{"formula": "MgHg2Cl2", "sg": "P-3m1, trigonal", "xc": "r2SCAN+rVV10", "cell volume per atom [Å³/atom]": 25.8}
{"formula": "ThZrN2I2", "sg": "Pmmn, orthorhombic", "xc": "r2SCAN+rVV10", "remark": "or more", "heaviest principal electron mass [m0]": 50, "largest principal effective mass of holes [m0]": 50}
{"formula": "C2HN3", "sg": "Cmc21, orthorhombic", "xc": "hybrid DFT (HSE06)", "theoretical lowest direct bandgap [eV]": 6.44}
{"formula": "Li2MoO4", "sg": "I-42m, tetragonal", "xc": "hybrid DFT (HSE06)", "theoretical lowest direct bandgap [eV]": 6.04}
{"formula": "Li2CaSbH", "sg": "P4/mmm", "xc": "hybrid DFT (HSE06)", "magnetization M [μB/atom]": 0.00}
{"formula": "PbTa2Te4", "sg": "R-3m, rhombohedral", "xc": "r2SCAN+rVV10, for the best-conducting or the mean polarisation", "lowest plasmon energy for the most conductive or the average polarisation [eV]": 17.50}
{"formula": "NaRhIrAs2", "sg": "I-4m2", "xc": "DFT (r2SCAN)", "highest Γ-point phonon frequency without LO–TO splitting [cm^-1]": 254, "lowest optical phonon frequency [cm^-1]": 86, "ν(Na) for oscillation in unison with its own images [cm^-1]": 92}
{"formula": "CuHgSeBr", "sg": "Pmma", "xc": "r2SCAN+D4", "minimum splitting between the top two valence bands near the VBM [eV]": 0.00, "smallest principal effective mass of holes [m0]": 0.92, "largest principal effective mass of holes [m0]": 28.52, "energy separation to the next band at the valence band maximum [eV]": 0.15, "in-plane m*h,max/m*h,min": 3.7, "minimum in-plane hole mass mh* [m0]": 0.92}
{"formula": "MgPtRh2O6", "sg": "Cmmm, orthorhombic", "xc": "DFT (r2SCAN)", "magnetization M [μB/atom]": 0.16}
{"formula": "Rh2AgSn", "sg": "Fm-3m, cubic", "xc": "DFT (r2SCAN)", "formation energy per atom [eV per atom]": -0.25}
{"formula": "PdCuH2", "sg": "P4/mmm", "xc": "DFT (r2SCAN)", "calculated density [g/cc]": 8.96, "energy above the convex hull of competing phases [meV/atom]": 110, "crystal binding energy relative to isolated atoms [eV per atom]": 3.13, "N(EF) [per eV per atom]": 0.19}
{"formula": "KSnP", "sg": "P3m1, trigonal", "xc": "the Wannier-Mott model (on r2SCAN's masses and permittivity)", "effective Bohr radius of the Mott-Wannier exciton [Å]": 37.7, "Wannier-Mott exciton binding energy [eV]": 0.025}
{"formula": "AgAlTe2", "sg": "Pmc21", "xc": "DFT (r2SCAN)", "theoretical Eg [eV]": 1.23, "experiment": "AgAlTe2 (I-42d): band gap = 2.27 eV"}
{"formula": "CsBrF", "sg": "I4/mmm", "case": "gap: HSE06, wavelength: 589, thickness: 500", "xc": "an independent-particle absorption spectrum (r2SCAN, shifted to HSE06's gap)", "theoretical absorption onset relative to the band gap [eV]": 0.37, "polarization anisotropy of the absorption onset [eV]": 1.06, "theoretical maximum solar cell efficiency for a film 500 nm thick [%]": 0.0, "double refraction for 589 nm light": 0.659}
{"formula": "CaGeS2", "sg": "P21/m, monoclinic", "xc": "DFT (r2SCAN)", "formation energy per atom [eV per atom]": -1.36}
{"formula": "LiPtSb", "sg": "F-43m, cubic", "xc": "DFT (r2SCAN)", "Drude plasma frequency calculated with r2SCAN [eV]": 7.18, "r2SCAN resistivity of a square wire of width 8 nm at room temperature [uOhm cm]": 23.3, "r2SCAN electron-phonon resistivity at 77 K in the Ziman approximation [uOhm cm]": 2.42, "phonon-limited temperature coefficient of resistivity α (r2SCAN, 300 K) [% per K]": 0.354, "Drude relaxation time at room temperature (r2SCAN) [fs]": 7.7, "resistivity anisotropy ρ_max/ρ_min (r2SCAN)": 1}
{"formula": "Li2ZnSi", "sg": "F-43m, cubic", "xc": "DFT (r2SCAN)", "calculated density [g/cc]": 3.29, "energy above the convex hull of competing phases [meV/atom]": 32, "crystal binding energy relative to isolated atoms [eV per atom]": 2.61}
{"formula": "Pb3I2Cl4", "sg": "P-3m1, trigonal", "xc": "hybrid DFT (HSE06)", "theoretical Eg [eV]": 3.33}
{"formula": "α-BeI2", "sg": "Ibam", "xc": "r2SCAN+rVV10", "formation energy per atom [eV per atom]": -0.64, "experiment": "BeI2 (phase not stated): formation enthalpy = -192.5 kJ/mol (298.15 K)"}
{"formula": "Sr2ScO2(AsO4)", "sg": "Cmc21, orthorhombic", "xc": "DFT (r2SCAN)", "magnetization M [μB/atom]": 0.00}
{"formula": "Lu2CI2", "sg": "P-3m1", "xc": "r2SCAN+rVV10", "electron effective mass m* [m0]": 0.46}
{"formula": "Ta2V3Ga", "sg": "Cm, monoclinic", "xc": "DFT (r2SCAN)", "calculated density [g/cc]": 10.76, "crystal binding energy relative to isolated atoms [eV per atom]": 5.67, "N(EF) [per eV per atom]": 0.778}
{"formula": "LiCaAl", "sg": "Imma, orthorhombic", "xc": "r2SCAN, from the optical spectrum", "plasma frequency ωp of the free electrons [eV]": 4.46}
{"formula": "Nb2B2O7(C2O4)", "sg": "Cm, monoclinic", "xc": "r2SCAN+rVV10", "formation energy per atom [eV per atom]": -2.22}
{"formula": "Na2Ba", "sg": "P6222, hexagonal", "xc": "DFT (r2SCAN)", "magnetization M [μB/atom]": 0.00}
{"formula": "RhZr2N2", "sg": "I4/mmm", "xc": "DFT-PBEsol", "resistivity of a square wire of width 8 nm at room temperature [uOhm cm]": 16.5}
{"formula": "NaCaHg2", "sg": "Fm-3m, cubic", "xc": "DFT (r2SCAN)", "intrinsic resistivity at 300 K [uOhm cm]": 19.9}
{"formula": "Ag44O15", "sg": "P-42m, tetragonal", "xc": "DFT (r2SCAN)", "calculated density [g/cc]": 7.98, "energy above the convex hull of competing phases [meV/atom]": 31, "crystal binding energy relative to isolated atoms [eV per atom]": 2.96, "N(EF) [per eV per atom]": 0.06}
{"formula": "Ag2GeP2", "sg": "I-42d", "xc": "r2SCAN+rVV10", "formation energy per atom [eV per atom]": 0.00}
{"formula": "Sr2CoNbO6", "sg": "Fm-3m, cubic", "case": "temperature: 300", "xc": "Boltzmann equation in PBEsol", "mean phonon contribution to the thermal conductivity κph (300 K, PBEsol) [W m-1 K-1]": 7.41}
{"formula": "Sr3GeN", "sg": "Pm-3m", "xc": "DFT (r2SCAN)", "cell volume per atom [Å³/atom]": 27.3}
{"formula": "In5Sn3", "sg": "Pmma", "xc": "DFT (r2SCAN)", "calculated density [g/cc]": 6.26, "crystal binding energy relative to isolated atoms [eV per atom]": 2.68, "N(EF) [per eV per atom]": 0.34}